First-principles data

Formula & Symmetry & Case & Method & Remark & Result \\
\hline
ordered ZrSSe0.5Te0.5 & Pm & - & PBE+D3(BJ) & - & formation enthalpy -1.38 eV/atom \\
BaNi2Al9 & P6/mmm & - & DFT-PBE & doubtful: it includes the strain energy of another functional's geometry & formation enthalpy -0.37 eV/atom \\
LuAuGe & P63mc & (11-20) surface plane, 6.5 Å film & DFT (LDA) & - & mean density of states in a window of roughly ±0.2 eV centred on E_F 0.570 states/eV per atom \\
fluorite-type cobalt disilicide & - & point defect Ni_Co, 1 in 8 & r2SCAN+rVV10 & - & substitution energy -0.25 eV \\